First-principles data

Ti2Pt3Zn (space group C2/m), (100) surface, 12.3 Å film | HSE12 (remark: doubtful: it includes the strain energy of another functional's geometry) | E$_{surf}$ 2.0 J/m²
Y$_{2}$TiInN (space group P4/mmm) | r2SCAN+D3(BJ) | enthalpy of formation -1.1 eV per atom
Ga7P2As5 (space group I-4m2) | HISS | calculated largest E$_{g}$ near the Fermi energy 2.172 eV | calculated HOMO-LUMO gap 2.172 eV
BaScCuTe$_{3}$ (space group P2$_{1}$/m) | r2SCAN | enthalpy of formation -1.4 eV per atom
Sc$_{2}$Ir$_{5}$B$_{2}$Si (space group P4/mbm), neutral antisite Sc on the Ir sublattice (ScIr) (4-fold site), 40-atom cell, from the pure elements | r2SCAN+SOC (remark: doubtful: it includes the strain energy of another functional's geometry) | E$_{f}$ 1.6 eV
Mn2Rh3Ge (space group P-3m1), (11-20) surface, 8.5 Å film | HSE06 | electron work function 4.5 eV
SrTeV2O8 (space group C2/m) | SCAN0 | E$_{onset}$ (α = 10 μm⁻¹) 3.773 eV | reflectance at 589 nm 13.56 % | real refractive index (589 nm) 2.166 | extinction coefficient k at 589 nm 0.000 | real refractive index (193 nm) 2.265 | extinction coefficient k at 193 nm 0.967
HfIrSn, (110)-cut slab, about 9 Å thick, with Pt for the outermost Ir | LDA | calculated energy gap 0.0 eV
RbAlC$_{2}$O$_{6}$ (space group R$\bar{3}$), Cd atom occupying an Al lattice site (CdAl), 1 in 4 | r2SCAN (remark: doubtful) | substitution energy 6.9 eV
Cu$_{3}$Au$_{5}$ (space group Amm2) | PET-MAD-S 1.6 (machine-learned potential) | enthalpy of formation 0.0 eV per atom
Y$_{2}$CN$_{2}$O$_{2}$ (space group P$\bar{3}$m1), (11$\bar{2}$0) surface, 3.7 Å film | MVS | IP 5.5 eV
Mo3CP (space group Cmcm) | TM | mean density of states in a window of roughly ±0.4 eV centred on E$_{F}$ 0.694 states/eV per atom
AsSeCl (space group P6$_{3}$mc), two-dimensional crystal, 5 layers | r2SCAN+D3(BJ) (remark: doubtful) | electron work function 7.0 eV
ordered Sn$_{0.25}$Ge$_{0.5}$Si$_{0.25}$Se$_{2}$ (space group P2), Ga atom occupying a Ge lattice site (GaGe) (site 2 of 2), 1 in 8 | DD-r2SCANH | total spin moment per cell 1 μ_B | largest single-site spin moment (m$_{max}$) 0.069 μ_B
Ba$_{2}$PtSi (space group Amm2), (010) surface, 10.1 Å film | r2SCAN | electron work function 2.6 eV
Sr$_{3}$Au$_{4}$Al$_{2}$ (space group C2/m), Ag atom occupying an Au lattice site (AgAu) (3-fold site), 1 in 12 | OFR2 (remark: doubtful: it includes the strain energy of another functional's geometry) | substitution energy 1.0 eV
Y$_{2}$IrGa (space group P4/mmm) | r2SCAN | mean density of states in a window of roughly ±0.4 eV centred on E$_{F}$ 0.476 states/eV per atom
silver hydrogen phosphate (space group P3$_{1}$12), Pt atom occupying an Ag lattice site (PtAg) (5-fold site), 1 in 6 | r2SCAN | substitution energy 1.7 eV
TiCrN (space group P4/nmm), (100) surface, 7.3 Å film | LDA | net magnetic moment μ 0.0 Bohr magnetons per atom
SnN$_{2}$ (space group Pa$\bar{3}$), neutral vacant N site (VN), 24-atom cell, Sn-rich | PET-OMat-S+D3(BJ) (machine-learned potential) | E$_{f}$ 1.3 eV
Sc5AlN6 (space group P-3m1), neutral O interstitial, 48-atom cell | DSH | calculated largest E$_{g}$ near the Fermi energy 1.331 eV | calculated HOMO-LUMO gap 1.331 eV
Pd$_{2}$CuAs (space group Fm$\bar{3}$m), neutral antisite Cu on the As sublattice (CuAs), 32-atom cell | rev-vdW-DF2 | mean density of states in a window of roughly ±0.4 eV centred on E$_{F}$ 0.466 states/eV per atom
MgZn2Te3 (space group I-4m2), (100) surface, 8.7 Å film | PBEsol | EA 3.5 eV
TaZn$_{7}$ (space group Fm$\bar{3}$m), neutral antisite Ta on the Zn sublattice (TaZn) (next to 12 Zn), 32-atom cell, Ta-rich | SevenNet-l3i5 (machine-learned potential) | E$_{f}$ -0.1 eV
W$_{2}$CoRh (space group P1) | MACE-MPA-0 (machine-learned potential) | V/N 14 Å3/atom
PdAu$_{6}$ (space group P4/mmm), neutral vacant Pd site (VPd), 28-atom cell | HSE06 | mean density of states in a window of roughly ±0.4 eV centred on E$_{F}$ 0.229 states/eV per atom
CaCu$_{2}$AlS$_{4}$ (space group I$\bar{4}$2m) | r2SCAN+D3(BJ)-ATM | mean density of states in a window of roughly ±0.4 eV centred on E$_{F}$ 0.345 states/eV per atom
MgPd2Zn (space group P4/mmm), (110) surface, 8.3 Å film | PBEsol | E$_{surf}$ 1.4 J/m²
Fe$_{2}$Al, (0001)-cut slab, about 10 Å thick ({111} on the underlying cubic axes), with Cr for the outermost Fe | PBEsol | average nearest-neighbor distance ⟨d$_{NN}$⟩ 2.448 Å | distance between the outermost atomic planes 9.558 Å | substituent–host nearest-neighbor distance in the film 2.507 Å
Cs$_{2}$KIrF$_{6}$ (space group Fm$\bar{3}$m), (110) surface, 6.4 Å film | HSE06 | E$_{surf}$ 0.3 J/m²
BaRuIrAs$_{2}$, (100)-cut slab, about 8 Å thick | HSE06 | calculated energy gap 0.0 eV
Zr2AgIn (space group P4/mmm) | HSEsol | mean density of states in a window of roughly ±0.4 eV centred on E$_{F}$ 0.653 states/eV per atom